Simulation summary

Y2BiO2 in I4/mmm, (101) surface; r²SCAN; surface energy 0.85 J/m2
CrBe3 in Pm-3m, (111) surface, no spin; PBE; surface energy 3.19 J/m2
(1 1 0)-oriented orthorhombic ruthenium diboride surface; r²SCAN+rVV10; surface energy 2.52 J/m2
GeI2 in R-3, (10-11) surface; r²SCAN+D4; surface energy 0.12 J/m2
(1 1 1)-oriented ZrAu2Hg surface in Fm-3m; r²SCAN; surface energy 1.12 J/m2
BaPt5 in P6/mmm, (21-31) surface; r²SCAN; surface energy 1.51 J/m2
(1 1 2)-oriented Ba5Ge3H surface in I4/mcm; r²SCAN+rVV10; surface energy 0.56 J/m2
(11-20)-oriented MoB2P4 surface in R3m; r²SCAN; surface energy 2.06 J/m2
(0 0 1)-oriented ThAsSe surface in P4/nmm; r²SCAN; surface energy 0.42 J/m2
(01-15)-oriented Au2InGa2Sn surface in R3m; r²SCAN+rVV10; surface energy 0.77 J/m2
(2 2 1)-oriented BaPb3 surface in Pm-3m; PBE; surface energy 0.41 J/m2
Cs2Mg2(SO4)3 in P63, (0001) surface; r²SCAN; surface energy 0.19 J/m2